Compound & Symmetry & Theory & Result & experiment \\
\hline
tetragonal LaScNb$_2$O$_8$ & I$\bar{4}$, tetragonal & r2SCAN meta-GGA & hole mass (harmonic mean over directions) 1.729 m_e & - \\
rhombohedral InAlN$_2$ & R3m, rhombohedral & DFT-LDA & calculated band gap 0.87 eV & Al0.5In0.5N (alloy, wurtzite, P63mc): optical gap = 2.56 eV (film, sputtered on sapphire, degenerate n-type 10^20-10^21 cm-3, Burstein-Moss shifted) \\
hexagonal Nb$_4$GePN$_2$ & P$\bar{6}$m2, hexagonal & DFT (PBEsol) & lowest optical phonon at the zone centre (negative if imaginary) 106.6 cm⁻¹; resistivity from phonons at 300 K (in the basal plane) 32.92 μΩ cm; resistivity from phonons at 300 K (along c) 35.34 μΩ cm; electron-phonon coupling constant λ 0.807; electrons' mean free path at 300 K 3.637 nm & - \\
Ga2Al3As5 & I-4m2 & GFN1-xTB (tight binding) & volume 22.6 Å³/atom & - \\